First-principles data

## GaAlIn6Te8 (space group Amm2)
rSCAN results
directional harmonic mean hole mass ⟨1/m_h*⟩⁻¹: 0.370 m0

## NaLiSO4 (space group P63)
PBE results
directional harmonic mean hole mass ⟨1/m_h*⟩⁻¹: 3.199 m0

## Li2Na3Cl5 (space group C2/m)
r2SCAN results
remark: doubtful
directional harmonic mean hole mass ⟨1/m_h*⟩⁻¹: 1.469 m0

## InGaAl4P6 (space group C222), -0.75% uniaxial strain along [010]
PBEsol results
directional harmonic mean hole mass ⟨1/m_h*⟩⁻¹: 0.301 m0
strain-induced change in total energy: 0.296 meV atom⁻¹
uniaxial stress (tension positive): -0.568 GPa